Computed values

Compound	Symmetry	System	Theory	Result
NbMoS4	R3m	-0.8% uniaxial deformation along [1-100]	PBE+D3(BJ)	volume 18 Å³/atom
Sc3NSe3	P-62m	+3% uniaxial deformation along [11-20], cell otherwise fixed	DFT (LDA)	density of states within about 0.2 eV of the Fermi level 0.063 states/eV per atom
Sc2LuAlO6	P-6m2	at 6 GPa	DFT-r2SCAN	mean electron effective mass 0.58 m_e
B20 CoSi	P213	-	DFT-PBEsol	lowest optical phonon at the zone centre (negative if imaginary) 207.8 cm⁻¹
YInGa2N4	Cm	-	WC	theoretical band gap 0.6 eV
half-Heusler ScNiSb	F-43m	-	DFT-r2SCAN	bulk modulus 113 GPa
Li2SnF6	P-31m	-0.5% uniaxial deformation along [11-20]	DFT-HSE06	theoretical band gap 7.4 eV
ZrSi5N8	I-4	fixed GeSi5N8 cell	GFN1-xTB (tight binding)	theoretical band gap 1.9 eV